Calculations on tetragonal TiHg [P4/mmm] with r2SCAN yield a magnetic moment of 0.00 μB/atom.
With r2SCAN+rVV10, we obtain for tetragonal ordered GaSb0.5P0.5 [I-42d] a magnetic moment of 0.00 μB/atom.
With r2SCAN+rVV10, we obtain for monoclinic ScP5 [P21/m] a magnetic moment of 0.00 μB/atom.
Calculations on tetragonal ordered Ba0.8Sr0.2O [I4/m] with r2SCAN yield a magnetic moment of 0.00 μB/atom.